OH-covered a-SiO2 with 4.1 OH sites per nm², reaction O-H* + Si3H8 → O-SiH2(SiH3)* + SiH4 (first ligand exchange), cell area 1.45 nm²
functional: transition-state theory on HSE06-D3(BJ)//r²SCAN+rVV10 with a ωB97M-V cluster correction
remark: r2SCAN+rVV10 missed its lab check on barriers; one patch of a glass that a learned potential made
log10(k/s⁻¹) from the adsorbed state at 300 °C: -4.8
log10(k/s⁻¹) from the adsorbed state at 400 °C: -2.3

β-Si3N4(0001) surface with 6.0 NH2 and 6.0 NH groups per nm², etch step (*N)2SiF2 + HF(g) + H2O(g) → (*N)SiF3 + *NH + H2O(g) (HF breaking the Si-N back bond, with H2O as the proton's relay; once the site has reacted with 1 HF; the site also has a dative bond to *NH2), 1.50 nm² supercell
functional: transition-state theory on rev-vdW-DF2//r²SCAN+rVV10
remark: r2SCAN+rVV10 missed its lab check on barriers; a higher saddle may lie on the way; a lower path may exist
log10(k/s⁻¹) from the adsorbed state at 25 °C: -10.0
log10(k/s⁻¹) from the adsorbed state at 250 °C: -0.2
log10(k/s⁻¹) from the adsorbed state at 600 °C: 5.1